Simulation summary

InGaZnO4 (amorphous, low density, 5.24 g/cm³), O atom (bonded to 3 In and 1 Zn at 2.08 to 2.27 Å), quenched structure 6, no defects / r2SCAN with semicore states (remark: such values missed their lab check; a learned potential made the glass) / C_Q(¹⁷O): -2.20 MHz